DFT results

Within PET-OMAD-S (machine-learned potential), GeIn2S4 in I-4m2 is found to have a formation energy of -0.41 eV per atom.

Within LDA, Ni2CoSi in F-43m (remark: doubtful: it includes the strain energy of another functional's geometry) is found to have a formation energy of -0.38 eV per atom.

LaPdAs in P-6m2 was studied in PBEsol, where its formation energy equals -1.25 eV per atom.

Within PBEsol, AgCd2SbSe4 in Cm is found to have a formation energy of -0.29 eV per atom.

Sc4TaCd5 in P4/mmm was studied in TM (remark: doubtful: the cell isn't fully relaxed), where its formation energy equals -0.10 eV per atom.

NaInP in P-1 was studied in LDA, where its formation energy equals -0.32 eV per atom.

Within r2SCAN, Ba3Ag2Sb4 in C2/m is found to have a formation energy of -0.86 eV per atom.

Within PBEsol, CsCrO2 in Fd-3m is found to have a formation energy of -1.63 eV per atom.

BeZn5S5Se in P3m1 was studied in PET-OMAD-S (machine-learned potential), where its formation energy equals -0.81 eV per atom.

C8H6Se2 in P21/c was studied in TM (remark: doubtful: it includes the strain energy of another functional's geometry), where its formation energy equals 0.10 eV per atom.

C2H6N4Se2 in P21/c was studied in r2SCAN+D3(BJ), where its formation energy equals 0.04 eV per atom.

Re2S2TeSe in Imm2 was studied in PBEsol, where its formation energy equals -0.46 eV per atom.

Sc2ZnAl in P4/mmm was studied in HSE06, where its formation energy equals -0.47 eV per atom.

BaSrW2O8 in I-4 was studied in LDA (remark: doubtful: it includes the strain energy of another functional's geometry), where its formation energy equals -2.91 eV per atom.

Sn2Cd2S3Se in P4/mmm was studied in BEEF-vdW (remark: doubtful: it includes the strain energy of another functional's geometry), where its formation energy equals -0.47 eV per atom.

Within rVV10, C6Cl4F8N2O6 in P-1 is found to have a formation energy of -0.81 eV per atom.